First-principles data

compound & space group & system & theory & result \\
\hline
TaZrN & - & (100)-oriented film, approx. thickness 8 Å, Nb instead of the outermost Zr & PBEsol & density of states within about 0.2 eV of the Fermi level 0.785 states/eV per atom \\
Li2RhGa & F-43m & - & AM05 & density of states within about 0.2 eV of the Fermi level 0.331 states/eV per atom; mean Fermi velocity 7.772 10⁵ m/s \\
Ti4Al2CN & P-3m1 & (10-10) surface, 7.8 Å film & PBEsol & density of states within about 0.2 eV of the Fermi level 0.727 states/eV per atom \\
bcc K & - & - & LDA & density of states within about 0.2 eV of the Fermi level 0.731 states/eV per atom; mean Fermi velocity 8.299 10⁵ m/s \\